Computed values

Task: estimate the LAK on r²SCAN geometries result for a Ga atom (bonded to 4 O; 3.68 Å from the defect) at interstitial H (charge -1; as H on metal; nearest metals Zn at 1.6 Å, In at 2.1 Å, Zn at 2.6 Å, Zn at 2.7 Å and Zn at 3.1 Å) in amorphous In-Ga-Zn oxide (In:Ga:Zn = 3:1:2) (remark: such values missed their lab check; a learned potential made the glass; usually not the lowest form at this charge; the sign means little, as η is near 1).
Answer: ⁷¹Ga quadrupole coupling constant (C_Q) 13.5 MHz

Task: estimate the HSE06 on r²SCAN geometries result for a Ga atom (bonded to 5 O at 1.86 to 2.30 Å) in amorphous InGaO_x (In/Ga = 2/1) (quenched structure 1, no defects) (remark: such values missed their lab check; a learned potential made the glass).
Answer: ⁷¹Ga quadrupole coupling constant (C_Q) -23.1 MHz

Q: What does LAK on r²SCAN geometries give for a Ga atom (bonded to 5 O at 1.89 to 2.13 Å) in amorphous InGaZnO4 cooled from the melt at 270 K/ps (quenched structure 5, no defects) (remark: such values missed their lab check; a learned potential made the glass)?
A: The ⁷¹Ga quadrupole coupling constant (C_Q) is -22.5 MHz.

Task: estimate the DFT (r2SCAN) result for a Ga atom (bonded to 5 O; 3.13 Å from the defect) at interstitial H (charge -1; as a hydroxyl; nearest metals Ga at 2.4 Å, Ga at 2.7 Å, In at 2.7 Å, Ga at 2.8 Å and Ga at 3.1 Å) in amorphous 2:1:1 indium-gallium-zinc oxide (remark: such values missed their lab check; a learned potential made the glass; the structure isn't a minimum in HSE06; it may ionize in a larger cell; metals trap two of the electrons, and in HSE06 such forms are almost never as stable as charge +1; the sign means little, as η is near 1).
Answer: ⁷¹Ga quadrupole coupling constant (C_Q) -12.9 MHz and η (EFG) 0.91